Simulation summary

compound, case, method, remark, "Co 2p3/2 binding energy (referenced to the Fermi level, calibrated to one measured line) [eV]"
uncovered (0001) face of cobalt, "surface Co atom (bonded to H and 9 Co; level with the adsorbate-free surface's top heavy atom; one of 6 alike) beside the adsorbed product of the step SiH2* → SiH* + H* (earlier: SiH4 dissociates at its bond to H, then the fragment gives H to the face), 1.19 nm⁻² coverage", PBEsol ΔSCF on r²SCAN+rVV10 geometries, "its lab check passed, but had no case like this; its calibration, in a metal, may not carry over; the product may have lower forms; about the mean of a spin-split line", 778.19